| compound | symmetry | system | functional | remark | top zone-centre optical mode [1/cm] |
|---|---|---|---|---|---|
| Ca4Ag3AuAs4 | Imm2, orthorhombic | in the unit cell of Ca4Ag3AuP4 | DFT-PBEsol | without LO-TO splitting | 263 |